compound  space group  case  theory  remark  result
In4PAs3  No. 25  +2.4% biaxial strain parallel to (001), zero out-of-plane strain  DFT-PBEsol  -  avg. NN distance rNN 2.637 Å; shortest As–neighbor distance in the first coordination shell 2.670 Å; d_max from As to its first coordination shell 2.688 Å
BNbO4  No. 65  fixed BVO4 cell  rev-vdW-DF2  -  avg. NN distance rNN 1.755 Å; mean distance d_avg of the 6 nearest atoms from the Nb site 1.943 Å
Re2MoO9  No. 65  -  DFT-PBE  doubtful  avg. NN distance rNN 1.896 Å
zinc-blende aluminum phosphide  No. 216  -4.5% [110] uniaxial strain, lateral dimensions fixed  DFT-PBEsol  -  avg. NN distance rNN 2.323 Å; shortest Al–neighbor distance in the first coordination shell 2.323 Å; d_max from Al to its first coordination shell 2.344 Å
Pb2ZrSnO6  I4mm  on the lattice of Pb2TiSnO6  DFT-PBEsol  -  avg. NN distance rNN 2.100 Å; mean distance d_avg of the 6 nearest atoms from the Zr site 2.027 Å
zirconium carbide (ZrC)  No. 225  fixed TiC cell  DFT-PBEsol  -  avg. NN distance rNN 2.147 Å; mean distance d_avg of the 6 nearest atoms from the Zr site 2.147 Å
Pb3ZrNb2O9  No. 6  fixed Pb3ZrTi2O9 cell  DFT-PBEsol  -  avg. NN distance rNN 2.105 Å; average Nb-site bond length (first coordination sphere) 2.002 Å
4H-silicon carbide  -  +3.6% biaxial strain parallel to (0001), zero out-of-plane strain  DFT-PBE  -  avg. NN distance rNN 1.915 Å; shortest C–neighbor distance in the first coordination shell 1.911 Å; d_max from C to its first coordination shell 1.951 Å
RuCS  No. 31  -3.6% biaxial strain parallel to (100), zero out-of-plane strain  DFT-PBE  -  avg. NN distance rNN 1.817 Å; shortest S–neighbor distance in the first coordination shell 1.718 Å; d_max from S to its first coordination shell 1.718 Å
CdSn5O6  Cm  on the lattice of MgSn5O6  PBE+D3(BJ)  -  avg. NN distance rNN 2.213 Å; mean distance d_avg of the 4 nearest atoms from the Cd site 2.299 Å
GeSb2SeTe3  No. 160  -2.25% [11-20] uniaxial strain, lateral dimensions fixed  rev-vdW-DF2  -  avg. NN distance rNN 2.914 Å; shortest Se–neighbor distance in the first coordination shell 2.848 Å; d_max from Se to its first coordination shell 3.125 Å
Mg2Al5  No. 139  fixed In2Al5 cell  DFT-PBEsol  -  avg. NN distance rNN 2.923 Å; mean distance d_avg of the 12 nearest atoms from the Mg site 3.059 Å
nickel monosilicide (NiSi)  No. 62  fixed TiSi cell  DFT-PBEsol  -  avg. NN distance rNN 2.294 Å; mean distance d_avg of the 7 nearest atoms from the Ni site 2.596 Å
Tl2InCl3  Cmmm  on the lattice of Tl2InBr3  DFT-PBEsol  -  avg. NN distance rNN 3.362 Å; mean distance d_avg of the 8 nearest atoms from the Cl site 3.377 Å
Fe4PtPdNi2  No. 25  -4.5% biaxial strain parallel to (100), zero out-of-plane strain  DFT-PBEsol  -  avg. NN distance rNN 2.462 Å; shortest Ni–neighbor distance in the first coordination shell 2.445 Å; d_max from Ni to its first coordination shell 2.530 Å
W3MoS8  P-6m2  +2.25% biaxial strain in the (0001) plane, other dimensions held  PBE+D3(BJ)  -  avg. NN distance rNN 2.421 Å; shortest Mo–neighbor distance in the first coordination shell 2.417 Å; d_max from Mo to its first coordination shell 2.417 Å
TiSi3C4  No. 115  +2.4% [001] uniaxial strain, lateral dimensions fixed  DFT-PBEsol  -  avg. NN distance rNN 1.922 Å; shortest Ti–neighbor distance in the first coordination shell 2.029 Å; d_max from Ti to its first coordination shell 2.029 Å
GeSb2Te4  -  sheet, +0.5% uniaxial strain in its plane, at right angles to a shortest lattice vector  DFT (r2SCAN)  -  avg. NN distance rNN 2.971 Å; thickness d from the bottommost to the topmost atom 11.11 Å; shortest Te–neighbor distance in the first coordination shell 2.817 Å; d_max from Te to its first coordination shell 3.330 Å; transverse in-plane strain ε_trans -0.113 %
Ta2Nb2ZrWN6  P-6  on the lattice of Ta2Nb2MoWN6  DFT-PBE  -  avg. NN distance rNN 2.075 Å; mean distance d_avg of the 6 nearest atoms from the Zr site 2.201 Å
VNbCN  No. 156  +3% biaxial strain parallel to (0001), zero out-of-plane strain  DFT (r2SCAN)  -  avg. NN distance rNN 2.159 Å; shortest C–neighbor distance in the first coordination shell 2.121 Å; d_max from C to its first coordination shell 2.216 Å
niobium dioxide (NbO2)  No. 136  fixed VO2 cell  DFT-PBEsol  -  avg. NN distance rNN 1.870 Å; mean distance d_avg of the 6 nearest atoms from the Nb site 1.917 Å
TiTa8AlC6  No. 187  uniaxial strain ε = -2% along [11-20]  DFT-PBE  doubtful: the cells may differ in a second way, such as a distortion that only some of them made, so their differences needn't come from the stated change  avg. NN distance rNN 2.276 Å; shortest Ti–neighbor distance in the first coordination shell 2.950 Å
NiFe  No. 166  +1.5% biaxial strain parallel to (0001), zero out-of-plane strain  DFT-PBEsol  -  avg. NN distance rNN 2.496 Å; shortest Fe–neighbor distance in the first coordination shell 2.496 Å; d_max from Fe to its first coordination shell 2.506 Å
Zr2TaNbS4Se4  -  sheet, +0.75% biaxial strain in its plane  DFT (r2SCAN)  -  avg. NN distance rNN 2.540 Å; thickness d from the bottommost to the topmost atom 3.091 Å; shortest Se–neighbor distance in the first coordination shell 2.604 Å; d_max from Se to its first coordination shell 2.706 Å
BaIn2  P4/nmm  -4.5% uniaxial strain along [110], other dimensions held  DFT-PBEsol  -  avg. NN distance rNN 3.168 Å; shortest In–neighbor distance in the first coordination shell 3.033 Å; d_max from In to its first coordination shell 3.033 Å
paraelectric lithium niobate  -  -3% biaxial strain parallel to (11-20), zero out-of-plane strain  DFT-PBE  -  avg. NN distance rNN 1.919 Å; shortest Li–neighbor distance in the first coordination shell 1.905 Å; d_max from Li to its first coordination shell 1.918 Å
ZrSnSe4  -  ultrathin sheet, in-plane εxx = εyy = +2.4%  DFT-PBEsol  -  avg. NN distance rNN 2.697 Å; thickness d from the bottommost to the topmost atom 3.105 Å; shortest Sn–neighbor distance in the first coordination shell 2.707 Å; d_max from Sn to its first coordination shell 2.802 Å
WTiO4  No. 31  shear strain of +3.6% between the [010] and [001] directions  DFT-PBE  -  avg. NN distance rNN 1.945 Å; shortest O–neighbor distance in the first coordination shell 1.890 Å; d_max from O to its first coordination shell 2.198 Å
HfGeSi2O8  No. 6  +3% biaxial strain parallel to (010), zero out-of-plane strain  DFT-PBEsol  -  avg. NN distance rNN 1.880 Å; shortest Hf–neighbor distance in the first coordination shell 2.011 Å; d_max from Hf to its first coordination shell 2.183 Å
CoNi2Ge6  No. 139  fixed CoNi2Si6 cell  DFT-PBE  -  avg. NN distance rNN 2.329 Å; average Ge-site bond length (first coordination sphere) 2.516 Å
CdPSe3  -  ultrathin sheet, in-plane εxx = εyy = +4%  DFT-PBEsol  -  avg. NN distance rNN 2.348 Å; thickness d from the bottommost to the topmost atom 3.440 Å; shortest Cd–neighbor distance in the first coordination shell 2.870 Å; d_max from Cd to its first coordination shell 2.870 Å
Bi2S3  -  sheet, on the lattice of Bi2Se3  DFT (r2SCAN)  -  avg. NN distance rNN 2.808 Å; thickness d from the bottommost to the topmost atom 6.365 Å; average S-site bond length (first coordination sphere) 2.886 Å